Task: estimate the GW (G₀W₀@PBEsol) result for Ga3AlN4 [Pm, monoclinic] (under 20 GPa pressure).
Answer: calculated electronic band gap 4.49 eV
In the lab, Al0.25Ga0.75N (alloy, amorphous) shows an optical gap of 4.1 eV (film, from transmission cutoff near 300 nm, UV-visible transmission).

Task: estimate the DFT (PBE) result for SiGe3N4O2 [P1, triclinic] (-0.8% strain applied along the [010] axis).
Answer: unit-cell edge length a 5.107 Å, length of lattice vector b 5.431 Å, lattice parameter c 5.489 Å, volumetric mass density 4.067 g cm⁻³, mean nearest-neighbor separation 1.744 Å and min. Si–1NN distance 1.640 Å

Q: What does GW (G₀W₀@PBE) give for Be3ZnO4 [Amm2, orthorhombic] (+2.25% strain applied along the [010] axis)?
A: The calculated electronic band gap is 5.83 eV.

Q: What does HSEsol give for ScInGa2O6 [R3, rhombohedral] (same cell size and shape as ScInAl2O6)?
A: The calculated electronic band gap is 5.06 eV.

Task: estimate the TPSS result for bcc iron.
Answer: density of states within about 0.2 eV of the Fermi energy 1.034 states/eV per atom, mean magnitude of the group velocity on the Fermi surface 3.601 10⁵ m/s, spin polarization ratio near the Fermi energy 6.46 % and maximum local spin moment 2.441 Bohr magnetons
In the lab, it shows an ordered moment of 2.2 μB (bcc, for Fe, 0 K, neutron diffraction).

Task: estimate the PBE+D4+U result for a 2D sheet of zinc oxide.
Answer: valence band maximum below the vacuum level 4.51 eV

Task: estimate the DFT (r2SCAN) result for ScBN2 [P3m1, trigonal] (under 5 GPa pressure).
Answer: unit-cell edge length a 3.039 Å, lattice parameter c 4.941 Å, volumetric mass density 3.520 g cm⁻³, mean nearest-neighbor separation 1.679 Å and minimum pair distance r_min around Sc sites 1.964 Å

Task: estimate the DFT (PBE) result for Sc2GeSiO7 [Cm, monoclinic] (remark: doubtful).
Answer: hole eff. mass (directional harmonic avg.) 3.059 m_0